DFT results

Ta4C2N in R-3m, No. 166 / DFT (LDA) / computed band-gap energy 0.00 eV
IrAsTe(0 1 0) surface in Pca21, No. 29, film thickness 18.5 Å / DFT (PBEsol) / computed band-gap energy 0.50 eV
CaPd2Sn in Pmmn, (001) surface, 10.6 Å film / hybrid DFT (HSE06) / computed band-gap energy 0.00 eV
Ba2CaSeO6(1 1 0) surface in Fm-3m, No. 225, film thickness 11.5 Å / MVS / computed band-gap energy 2.91 eV
Mg2GeO4 in Pbam, (010) surface, 13.5 Å film / TASK / computed band-gap energy 5.27 eV [measured: Mg2GeO4 (spinel, Fd-3m): optical gap 5.1 eV (film, spectroscopic ellipsometry)]
ScHf2N3(10-10) surface in P-3m1, No. 164, film thickness 13.7 Å / hybrid DFT (HSE06) / computed band-gap energy 0.00 eV
Ge3C2(1 1 0) surface in Imm2, No. 44, film thickness 11.4 Å / DFT (LDA) / computed band-gap energy 0.21 eV
MnFe3Co(0 1 0) surface in Cm, No. 8, film thickness 7.9 Å / DFT (r2SCAN) / computed band-gap energy 0.00 eV
Ba2SrAl2As4(0 1 0) surface in C2/m, No. 12, film thickness 8.3 Å / HSE12s / computed band-gap energy 0.44 eV
CrRu2Zn in P4/mmm, No. 123 / HISS / computed band-gap energy 0.00 eV
Ti5CuAl4(1 0 1) surface in P4/mmm, No. 123, film thickness 8.3 Å / hybrid DFT (HSE06) / computed band-gap energy 0.00 eV
Hf3RhCo2(1 1 0) surface in P4/mmm, No. 123, film thickness 8.9 Å / hybrid DFT (HSE06) / computed band-gap energy 0.00 eV
Gd2S3-type yttrium oxide(0 0 1) surface in Pnma, No. 62, film thickness 6.4 Å / hybrid DFT (HSE06) / computed band-gap energy 5.01 eV [measured: bulk Y2O3 (Ia-3): band gap 5.6 eV (approximate)]
CsLuTe2 in R-3m, No. 166 / DFT (PBEsol) / computed band-gap energy 1.09 eV
NbWOs6 in P-3m1, No. 164 / DFT (LDA) / computed band-gap energy 0.00 eV
Mn2Sn3O8 in C2/m, (100) surface, 10.0 Å film / PBEsol+DMFT / computed band-gap energy 3.12 eV